DFT results

AlGaO₃ (space group R32, rhombohedral); DFT-LDA; volume 9 Å³ per atom
TaCo₂Al (space group P4/mmm, tetragonal); AM05; volume 12 Å³ per atom
Sr₂ZrHfO₆ (space group P4/mmm, tetragonal); PET-OMat-S (machine-learned potential); volume 14 Å³ per atom
TaVN₂ (space group Pmm2, orthorhombic); DFT (PBE); volume 10 Å³ per atom
Fe₂S₃ (space group R-3c, rhombohedral), +3% axial strain in the [0001] direction; DFT (PBE); volume 14 Å³ per atom
Lu₄PdGe₈ (space group Pmm2, orthorhombic), at 2.5 GPa; DFT (PBEsol); volume 19 Å³ per atom
BaCaTi₂O₆ (space group Amm2, orthorhombic); DFT (PBE); volume 13 Å³ per atom
La₃Ti₂N₃O₄ (space group I-4m2, tetragonal), at 8 GPa; DFT (PBEsol); volume 13 Å³ per atom